Computed values

According to HSE06+D3, Y2H2ClI3 [P3m1, No. 156] has a lattice constant a of 3.918 Å, a lattice constant c of 15.19 Å, a density of 4.902 g/cm³ and a mean distance to the nearest neighbour of 2.640 Å.